* regular Hf-O bond near the interface of amorphous-SiO2-supported orthorhombic Hf0.5Zr0.5O2(100), 0.2 Å into the orthorhombic Hf0.5Zr0.5O2 from interface 1, total charge 0, reaction: among the atoms of Hf-O + HF, a step that breaks Zr-O, Hf-O, Hf-O, Hf-O, Si-O and F-H and forms Zr-O, Hf-O, Hf-O, Si-F and O-H: r2SCAN+rVV10 (remark: one path at one site in one model; a more direct path may be much lower; an end point may not be fully relaxed; the path dips below its end; not checked against measurements) energy of the transition state relative to the final state 1.50 eV
* clean GaSb(110) surface, reaction As(CH3)3(g) → As(CH3)2* + CH3* (dissociative adsorption; As(CH3)2 goes to the Sb atom and CH3 to the Ga atom) at two bonded surface atoms (bare Ga and bare Sb), 1.58 nm² cell: RPBE//r2SCAN+rVV10 (remark: r2SCAN+rVV10 missed its lab check on barriers; a lower path may exist; one fragment hasn't reached its own site; other bonds change too) ΔE‡_rev 0.03 eV
* bare Ru(0001), reaction Ru(EtCp)2 → Ru(EtCp)* + EtCp* (dissociative adsorption), 1.01 nm² cell: RPBE//r2SCAN+rVV10 (remark: r2SCAN+rVV10 missed its lab check on barriers; a higher saddle may lie on the way; crowded by its periodic images; the saddle covers only a later part of the step; the saddle covers only part of the step) ΔE‡_rev 1.37 eV
* clean InAs(110), etch step *In + *AsH2 + HBr(g) → *In-Br + AsH3(g) (HBr turning AsH2 into AsH3; once the site has reacted with 2 HBr), 1.57 nm² cell: r2SCAN+rVV10 (remark: not checked against measurements; a higher saddle may lie on the way; a lower path may exist; the saddle covers only a later part of the step; the saddle covers only part of the step) reverse activation barrier with respect to the adsorbed final state 0.48 eV